Simulation summary

Compound	Symmetry	System	Functional	Result
CdSiN2	I-42d	15 GPa	HISS+SOC	calculated lowest direct band-gap energy E_dir 4.820 eV
YScIrNi	F-43m	-	PBEsol	ΔEf -0.64 eV atom⁻¹